Ti4MoWAl6 (C2/m)
functional: PBEsol
formation energy: -0.32 eV atom⁻¹

CsAgMgTe2 (I-4m2), uniaxially strained by -1.5% along [100]
functional: PET-OMat-S (machine-learned potential)
strain-induced change in total energy: 1.031 meV per atom
uniaxial stress (tension positive): -0.623 GPa